Compound  Case  Method  Remark  Fermi level, counted upwards from the conduction band minimum, at which the ion takes two electrons and parts into a neutral O vacancy and a distant ion (charge +1) [eV]
amorphous InGaZnO4 (quenching rate = 270 K/ps) with one O atom replaced by F  O site originally coordinated by Ga (1.82 Å) and two In (2.14 and 2.32 Å)  HSE  a learned potential made the glass; not checked against measurements; one site in one model  0.46